Simulation summary

Crystal  Space group  Method  Result
In3GaP4  I-42m  DFT-r2SCAN  ρ 4.60 g/cm^3; energy relative to competing phases 11 meV per atom; E_coh 3.35 eV/atom
MnRhP  P4/nmm  r²SCAN+rVV10  mean atomic volume 12.5 Å³ per atom